| formula | system | functional | remark | free-electron-to-donor ratio n/ND |
|---|---|---|---|---|
| ZnO:Hf (P6₃mc) with [Hf] = 5.9×10²⁰ cm⁻³ (1.39% of Zn sites) | periodically doped with neutral impurities, r2SCAN cell parameters from before doping, excluding SOC | LAK on r2SCAN geometries | not checked against measurements | 2 |
| 4H-SiC (P63mc) with As on 6.25% of the Si sites (3.0×10²¹ cm⁻³) | periodic array of neutral dopants, site beside 4 C (quasi-cubic), at the undoped r2SCAN lattice, site symmetry 3m, no spin-orbit coupling | LAK on r2SCAN geometries | not checked against measurements; another form is close in energy, and other methods may prefer it | 1 |
| F-43m 3C-SiC with 0.926% P occupancy of the C site (4.5×10²⁰ cm⁻³) | periodically doped with neutral impurities, r2SCAN cell parameters from before doping, excluding SOC | r2SCAN meta-GGA | not checked against measurements | 1 |
| InGaZnO4 in the R3m structure with 25% Nb occupancy of the Zn positions (dopant density 3.1×10²¹ cm⁻³) | crystalline, Ga and Zn in distinct layers, ordered neutral dopants, lattice constants fixed at pristine r2SCAN values, SOC neglected | TASK on r2SCAN geometries | not checked against measurements; one dopant per cell can't show mixed charge states | 1 |